According to r²SCAN, cubic zirconium trialuminide has an incompressibility of 112 GPa.
According to r²SCAN, CaAgSn$_{2}$ [P4/nmm, No. 129] (with the lattice vectors of CaAgBi$_{2}$) has an incompressibility of 27 GPa.
According to PET-OMAD-S (machine-learned potential), La$_{5}$ScAs$_{6}$ [C2/m, No. 12] has an incompressibility of 62 GPa.
At the r²SCAN level, CoAgSn$_{6}$ [R$\bar{3}$, No. 148] shows an incompressibility of 61 GPa.
At the HSE level, Pt$_{2}$Sn$_{5}$ [R$\bar{3}$m, No. 166] shows an incompressibility of 89 GPa.
At the MACE-MPA-0 (machine-learned potential) level, NiPtO3 [R-3] shows an incompressibility of 196 GPa.
At the HSE level, Ta$_{7}$Ir [Im$\bar{3}$m, No. 229] shows an incompressibility of 225 GPa.
According to vdW-DF-cx, PoBiBr [P3m1, No. 156] has an incompressibility of 33 GPa.
According to BLYP, rocksalt scandium phosphide [Fm$\bar{3}$m, No. 225] has an incompressibility of 87 GPa.
At the PET-OMat-S (machine-learned potential) level, Cs$_{2}$PbZn$_{2}$S$_{4}$ [C2/m, No. 12] shows an incompressibility of 26 GPa.
At the SevenNet-l3i5 (machine-learned potential) level, RbCuSe [P6$_{3}$/mmc, No. 194] shows an incompressibility of 34 GPa.
At the PET-OMat-S (machine-learned potential) level, GeMgSe2 [Cmc21] shows an incompressibility of 29 GPa.
At the GGA-PBEsol level, NiAg$_{7}$ [I4/mmm, No. 139] shows an incompressibility of 128 GPa.
At the PET-OMat-S (machine-learned potential) level, Mn$_{2}$CoSn$_{3}$ [Cmmm, No. 65] shows an incompressibility of 79 GPa.
At the PET-MAD-S 1.6 (machine-learned potential) level, MgTl$_{2}$CdF$_{6}$ [P4/mmm, No. 123] shows an incompressibility of 71 GPa.
According to PET-OMAD-S (machine-learned potential), MgCdHg$_{2}$S$_{4}$ [Pmm2, No. 25] (with the lattice vectors of MgCdHg$_{2}$Se$_{4}$) has an incompressibility of 31 GPa.
At the PET-OMat-S (machine-learned potential) level, HgCd$_{7}$S$_{6}$Se$_{2}$ [P3m1, No. 156] shows an incompressibility of 50 GPa.
According to r²SCAN, MoFeGa [I4mm, No. 107] (remark: doubtful) has an incompressibility of 224 GPa.
At the SevenNet-0 (machine-learned potential) level, CaMnF$_{6}$ [Fm$\bar{3}$m, No. 225] shows an incompressibility of 57 GPa.
At the GFN1-xTB (tight binding) level, Ir$_{6}$Pt [C2/m, No. 12] shows an incompressibility of 197 GPa.
At the LDA level, InTlF$_{6}$ [R$\bar{3}$, No. 148] shows an incompressibility of 67 GPa.
According to WC, ordered Mg$_{0.5}$Zn$_{0.5}$Se [P4/mmm, No. 123] has an incompressibility of 75 GPa.
At the GGA-PBEsol level, Zr3C2 [P4/mbm] shows an incompressibility of 182 GPa.
At the PET-MAD-S 1.6 (machine-learned potential) level, TaSiC$_{2}$ [P$\bar{4}$m2, No. 115] shows an incompressibility of 208 GPa.